First-principles data

Ca2CdPSb [Cmc21] by SCAN+rVV10 → volume 27 Å3/atom
Mg4AgGa5 [P4/mmm] by PBEsol → volume 18 Å3/atom
CoPt2 [I41/amd] by MACE-MPA-0 (machine-learned potential) → volume 14 Å3/atom
Be2CuGaS4 [I-42m] by r2SCAN → volume 17 Å3/atom